Calculated properties

hybrid DFT (HSE06) gives Mn at an interstitial site (Mn_{i}) in cristobalite-like germanium diselenide [I-42d] (remark: a lower state may be missing; less sure for a partly filled d or f shell; the host's gap may be too narrow; this method missed its lab check) a trap level E_t − E_v (2+/0) of 1.43 eV, a trap depth E_c − E_t (2+/0) of 1.02 eV, a trap level E_t − E_v (0/2-) of 2.08 eV and a trap depth E_c − E_t (0/2-) of 0.37 eV.
hybrid DFT (HSE06) predicts that Sn at the Te position (SnTe) in BiSbTe3 [P2/m] (an ordered alloy, on the 2n site with 1 Sb + 2 Bi neighbours at a mean 3.04 Å) (remark: an unsure finite-size correction; spin-orbit coupling matters here, and is left out; a charge may not be stable; this method missed its lab check) has a trap level E_t − E_v (2+/0) of 0.17 eV and a trap depth E_c − E_t (2+/0) of 0.47 eV.
G0W0@r²SCAN + r²SCAN relaxation energies predicts that K at the Si position (KSi) in silicon carbodiimide nitride [Aea2] (remark: an unsure finite-size correction; the host's gap may be too narrow; not converged with the cell's size; not checked against measurements) has a trap level E_t − E_v (2-/3-) of 3.09 eV.
hybrid DFT (HSE06) predicts that Nb on Al's site in Al4Sb3As [P-43m] (an ordered alloy) (remark: spin-orbit coupling matters here, and is left out; less sure for a partly filled d or f shell) has a trap level E_t − E_v (1+/0) of 0.17 eV and a trap depth E_c − E_t (1+/0) of 1.25 eV.
HSE06 + a hydrogenic model with r²SCAN's band mass gives Si at the Ga position (SiGa) in ordered Ga0.25Al0.75P [P-43m] (an ordered alloy) (remark: this method missed its lab check) a trap level E_t − E_v (1+/0) of 2.16 eV and a trap depth E_c − E_t (1+/0) of 0.15 eV.
hybrid DFT (HSE06) gives the C-P pair (CSi–PSi) in 4H-silicon carbide (on the quasi-cubic site of Si and the quasi-cubic site of Si, net spin 1 μB at charge 0 and 0 μB at charge -1) (remark: one charge is never the lowest (negative U)) a trap level E_t − E_v (0/1-) of 2.94 eV and a trap depth E_c − E_t (0/1-) of 0.20 eV.
DD-r²SCAN gives the C-Ga pair (C_{O}–Ga_{i}) in beta-gallium oxide [C2/m] (in its lowest form at each charge) (remark: its two charges lie on unlike sites or axes; not checked against measurements) a trap level E_t − E_v (3+/1+) of 2.63 eV, a shift per unit pressure of the (+3/+1) defect level measured from the valence band edge, E_T − E_V of 1 meV/GPa and a linear pressure coefficient of E_CBM − ε(+3/+1) of 44 meV/GPa.
hybrid DFT (HSE06) gives As on Cd's site in zinc-blende CdTe [F-43m] (remark: spin-orbit coupling matters here, and is left out; a lower state may be missing) a trap level E_t − E_v (1+/0) of 1.25 eV and a trap depth E_c − E_t (1+/0) of 0.32 eV.